MgB$_2$C$_2$ (Pnnm) was studied in DFT-HSE06, where its calculated band gap equals 2.2 eV.
Within r2SCAN+rVV10, Pd$_2$InSb$_3$ (P2$_1$) (no spin) is found to have a volume of 23 Å^3/atom.